DFT results

At the HSE06+D3(BJ) level, trigonal VSnS2Se2 [P-3m1] ((0001) plane strained biaxially by +1%) shows an average volume per atom of 20.9 Å^3/atom. According to HSEsol, tetragonal HfNbInAl [P4mm] has an average volume per atom of 18.5 Å^3/atom. At the PBEsol level, Be4S3O [P-43m] shows an average volume per atom of 12.1 Å^3/atom. According to vdW-DF3-opt1, hexagonal Ba3As2P [P-62m] has an average volume per atom of 33.9 Å^3/atom.